Simulation summary

r2SCAN+U gives tetragonal Mg₆ZnVO₈ (P4/mmm, no. 123) a bulk modulus of 172 GPa. r2SCAN predicts that orthorhombic ThNi₂ (Cmmm, no. 65) (spin-paired calculation) has an energy of formation of -0.37 eV per atom. the study of doping limits (r2SCAN+rVV10, against HSE06's band edges) gives tetragonal In₂Te₅ (I4/m, no. 87) a p-type doping limit above the valence-band top of 0.36 eV and a n-type doping limit below the conduction-band bottom of 0.31 eV. r2SCAN gives cubic CsCo₄As₁₂ (Im-3, no. 204) a volume of 17.3 Å³ per atom. r2SCAN predicts that a (1 0 0) slab of monoclinic La₂₃PdO₂₄(O₂)₁₂ (Pm, no. 6) (remark: may be polar) has a surface energy of 0.86 J/m². r2SCAN gives triclinic Ba₇MgIr₈F₄₈ (P1, no. 1) a volume of 14.3 Å³ per atom. r2SCAN predicts that a neutral vacancy on the nickel sublattice in cubic Tm₁₅Co₁₆Ni₁₇ (F-43m, no. 216) (Ni-rich limit) has a defect formation energy of 0.03 eV. HSE06 gives rhombohedral Sr₄H₂O₃ (R-3m, no. 166) a calculated least direct gap of 4.24 eV. r2SCAN+rVV10 predicts that HgCd4ZnTe2Se4 (C2) has a bulk modulus of 51 GPa. r2SCAN gives Ni9Zn2Ga4Al3 (P31m) a net moment of 0.00 μB per atom. r2SCAN+rVV10, against HSE06's band edges gives P on S's site in KYCd2S4 (R3m) a dopant acceptor level above the valence-band top of 1.12 eV and a defect's deepest level, from the nearer band edge of 1.12 eV. r2SCAN gives orthorhombic Ta₂W₆CoAl (Cmmm, no. 65) a bulk modulus of 252 GPa.